crystal	space group	system	method	remark	result
Hf6VAs2	P31m	Ta substituting for Hf (12-fold site), 1 in 18	OFR2	doubtful: it includes the strain energy of another functional's geometry	substitution energy E_sub 0.2 eV
NbRuCo4	F-43m	-	HISS	-	electronic DOS in a window of about ±0.4 eV centered on the Fermi energy 0.568 states/eV per atom; electron spin polarization in an energy window around E_F -36.17 %; largest atomic spin magnetic moment 1.975 μ_B
ordered ZnS0.25Te0.75	P3m1	gold dopant on a zinc site (Au_Zn) (site 4 of 4), site fraction 1/16	LDA	doubtful	total magnetic moment per cell 0.000 μ_B; largest atomic spin magnetic moment 0.000 μ_B
PbSnTe2	Amm2	sheet, 2 layers	HSE06@PBE	doubtful	ionization energy 4.0 eV
ordered Sb2S0.5Te2.5	-	neutral tellurium monovacancy (V_Te) (site 5 of 5) in a sheet, calculated in a cell of 20 atoms	PBEsol	-	height difference Δz between the highest and lowest atoms 7.387 Å; average outward displacement of the defect's nearest neighbors -0.084 Å; largest atomic shift in the host crystal 0.215 Å
TaW2Mo(110) slab	P4mm	4.5 Å thick film	r2SCAN+D3(BJ)-ATM	-	electronic DOS in a window of about ±0.2 eV centered on the Fermi energy 1.148 states/eV per atom
FeNi6Ge	P4/mmm	neutral Ge-on-Ni antisite (next to 4 Ge and 8 Ni), 32-atom cell, from the pure elements	MACE-MPA-0 (machine-learned potential)	-	ΔE_f 0.7 eV
H8CdC4N6S4	P-1	neutral sulfur interstitial (S_i), calculated in a cell of 46 atoms	HSE06+D3(BJ)	-	calculated max. energy gap near E_F 3.426 eV; calculated E_gap (HOMO-LUMO) 3.426 eV
hexagonal LaH3O3(0001) slab	-	3.8 Å thick film	HISS	-	ionization energy 7.6 eV
PtIn2	I4/mcm	(101) surface, 4.2 Å film	PBEsol	-	vacuum work function 4.4 eV
YScCS	P6_3mc	-	HSE06	-	heat of formation -1.5 eV/atom
Pt3Au	P4/mmm	-	HSE06	-	electronic DOS in a window of about ±0.4 eV centered on the Fermi energy 0.851 states/eV per atom
Cu4Al3	R3m	zinc dopant on an aluminum site (Zn_Al) (site 3 of 3), 4.76% Zn-doped	r2SCAN	-	a-axis length 2.714 Å; c-axis lattice parameter 43.22 Å; average nearest-neighbor distance at the 12-coordinate dopant site 2.643 Å; relative change in volume per atom -0.268 %
scheelite SrWO4	I41/a	(101) surface, 9.8 Å film	MACE-MPA-0 (machine-learned potential)	-	surface energy σ 0.7 J m⁻²
NbNiSi2(100) slab	P4/nmm	7.1 Å thick film	r2SCAN	-	surface energy σ 2.4 J m⁻²
AuGaSe2	P4_2/m	-	PBEsol	-	B_0 9 GPa